Simulation summary

Crystal & Case & Theory & Remark & RMS field spread σ$_{B}$ of the whole In, Ga and H EPR hyperfine pattern about its center of gravity [mT] & Overall ESR hyperfine broadening from In, Ga and H nuclei (standard deviation σ, single dominant nucleus excluded) [mT] & Spin participation ratio (as a fraction of a cell of about 170 atoms) \\
\hline
amorphous InGaZnO4 of low density (4.75 g/cm³) & O vacancy (charge +1; the missing O was bonded to 2 In and 1 Ga; nearest metals In at 1.6 Å, Ga at 1.9 Å, Zn at 2.5 Å, In at 2.8 Å and Ga at 3.0 Å) & LAK on r2SCAN geometries & not checked against measurements; a learned potential made the glass; this form is never the stable one in HSE06 & 188.4 & 17.7 & 0.055 \\